Calculations on rock-salt ScN (Fm-3m) with TASK yield a TASK-calculated energy separation between the lowest direct gap and the fundamental gap of 1.00 eV.

Calculations on CuGaSiP2S (P31) with TASK yield a TASK-calculated energy separation between the lowest direct gap and the fundamental gap of 0.28 eV.